r2SCAN meta-GGA predicts that Ti2ZnN (space group P63/mmc) has a G of 103 GPa and a Young's modulus of 253 GPa. r2SCAN meta-GGA predicts that InGaVO$_{4}$ (space group Imma) has a G of 68 GPa and a Young's modulus of 182 GPa. r2SCAN meta-GGA gives Ti$_{2}$O (space group Pbcn) a G of 123 GPa and a Young's modulus of 305 GPa. r2SCAN meta-GGA gives HfSnGeO6 (space group P42nm) a G of 114 GPa and a Young's modulus of 294 GPa. r2SCAN+rVV10 predicts that LiMgPtCd (space group F$\bar{4}$3m) has a G of 30.6 GPa and a Young's modulus of 82.5 GPa. r2SCAN meta-GGA predicts that CaSnWO6 (space group P312) has a G of 50 GPa and a Young's modulus of 129 GPa. r2SCAN meta-GGA predicts that PbRh2O4 (space group P21/m) has a G of 36 GPa and a Young's modulus of 99 GPa. r2SCAN meta-GGA predicts that Mg$_{2}$GaAsN$_{4}$ (space group I$\bar{4}$) has a G of 84 GPa and a Young's modulus of 213 GPa.